Compound  Symmetry  Case  Theory  Remark  Defect formation enthalpy ΔHf [eV]
orthorhombic Cd2SeTe  Pmm2  neutral v_{Te} (site 1 of 3), 24-atom cell, from the pure elements  GGA-PBEsol  -  2.43
Co7P4  P-6m2  neutral P vacancy (8-fold site), 33-atom cell, Co-rich  PET-OMat-S (machine-learned potential)  -  1.72
orthorhombic Zn4Mg3O7  Imm2  neutral v_{Zn} (site 2 of 2), 28-atom cell, from the pure elements  MACE-MPA-0 (machine-learned potential)  -  4.76
BaMnAl3  Pm-3m  neutral Ba-on-Al antisite, 40-atom cell, from the pure elements  HSE06  doubtful: it includes the strain energy of another functional's geometry  2.80
monoclinic Al2InB3N6  Cm  neutral B_{i}, 36-atom cell, from the pure elements  GGA-PBEsol  -  1.69
triclinic BiSn5Cu5Au  P1  neutral v_{Cu} (site 3 of 5), 24-atom cell, from the pure elements  HSE06  doubtful: it includes the strain energy of another functional's geometry  0.31
In4Se3S  -  neutral In vacancy (site 8 of 8) in a sheet, 32-atom cell, from the pure elements  r²SCAN  doubtful: the cells may differ in a second way, such as a distortion that only some of them made, so their differences needn't come from the stated change  2.82
trigonal W3V2CN4  P3m1  neutral antisite vanadium on the W sublattice (site 3 of 3), 40-atom cell, from the pure elements  PET-OMat-S (machine-learned potential)  -  -2.25
triclinic TaHf4SSe9  P1  neutral v_{Se} (site 9 of 9), 30-atom cell, from the pure elements  r2SCAN+D3(BJ)  -  3.42
monoclinic Zn8PdZr3  Cm  neutral v_{Zr} (next to 3 Pd, 12 Zn and 1 Zr), 36-atom cell, from the pure elements  BEEF-vdW  doubtful: it includes the strain energy of another functional's geometry  2.08
YFeB  P4/nmm  neutral Y-on-Fe antisite, 24-atom cell, from the pure elements  r²SCAN  doubtful: it includes the strain energy of another functional's geometry  3.84
trigonal TaHf2S5Te  P3m1  neutral v_{S} (site 4 of 5), 36-atom cell, from the pure elements  r2SCAN+D3(BJ)  -  4.60